Computed values

scheelite-type CaSeO₄
functional: r²SCAN
volume: 12.4 Å³ per atom

LiIn₂PSe₂ [I-4m2, no. 119]
functional: HSE06
volume: 26.0 Å³ per atom

YIrCu [Pnma, no. 62]
functional: r2SCAN+rVV10
volume: 17.9 Å³ per atom

La₂EuO₃ [P-3m1, no. 164]
functional: r2SCAN+rVV10
volume: 16.5 Å³ per atom

K4Sn2Si3O12 [R-3c]
functional: PBE0
volume: 13.4 Å³ per atom

InNbO3 [P1]
functional: HSE06
volume: 15.1 Å³ per atom

GaAl2Te3 [C2/m]
functional: r²SCAN
volume: 32.9 Å³ per atom

SnV₄O₁₂ [C2/c, no. 15]
functional: PBEsol
volume: 12.0 Å³ per atom